Simulation summary

formula  system  theory  remark  association energy for (Si_{Hf}-Cuᵢ)′ from Si_{Hf}′′ + Cuᵢ• (energy cost of separating the pair) [eV]
baddeleyite-type hafnium(IV) oxide  Si substitutional on Hf paired with the Cu interstitial  hybrid DFT (HSE06)  some electrons of Si_Hf(-2) may be the host's own  2.20